Simulation summary

PET-OMAD-S (machine-learned potential) gives N₁₁Si₆Y₃ in P4bm, #100 a volume of 11.9 Å³ per atom. GGA-PBE predicts that L12 Ni₃Pt has a volume of 12.2 Å³ per atom. PET-OMat-S (machine-learned potential) predicts that Pt₃Sb₂Zn₃ in Pmm2, #25 has a volume of 17.7 Å³ per atom. PET-OMat-S (machine-learned potential) gives ψ-Au₃In₂ (uniaxially strained by +1% along [11-20]) a volume of 22.0 Å³ per atom. GGA-PBE predicts that Ba2ZrTiO6 in P4/mmm (-2.4% biaxial strain in the (110) plane) has a volume of 13.7 Å³ per atom. MACE-MPA-0 (machine-learned potential) predicts that B₂CoFe₂Ni in Fmm2, #42 has a volume of 8.9 Å³ per atom. PET-OMat-S+D3(BJ) (machine-learned potential) predicts that AlB₂N₂P in P-6m2, #187 (at 3 GPa) has a volume of 12.1 Å³ per atom. PET-OMat-S (machine-learned potential) gives MgO₂Zn in Pmn2₁, #31 (uniaxially strained by +1% along [010]) a volume of 12.9 Å³ per atom.